Calculated properties

compound & symmetry & theory & remark & highest phonon wavenumber at q = 0 (without LO–TO splitting) [cm-1] \\
\hline
Ga$_{3}$B$_{2}$As$_{4}$Sb & Cm, monoclinic & PET-MAD-S 1.6 (machine-learned potential) & without LO-TO splitting & 596 \\